compound	system	theory	Zr(central)–O(leaving) Wiberg index	IAO charge on the central Zr atom [e]	partial charge on the leaving oxygen from intrinsic atomic orbital analysis [e]
the third transition state in the aqueous cleavage of the Zr-O bond of ZrF3-OSi(OH)3 (a cluster model of a silicate of Zr) by H3PO4	3 further explicit waters, etchant at 1 mol/L, a path on which the metal first binds the new group; at this point: Zr-O breaks	ωB97M-V/SMD//B3LYP-D4	0.09	1.88	-0.88
third intermediate along the aqueous H2SO4 etching pathway of ZrO2, modeled as Zr-O bond cleavage in the Zr(OH)3-OZr(OH)3 cluster	3 further explicit waters, etchant at 1 mol/L, its parts already together, a path on which the metal first binds the new group; at this point: with the bond whole and a new group other than water on the metal	ωB97M-V/SMD//B3LYP-D4	0.18	1.73	-0.68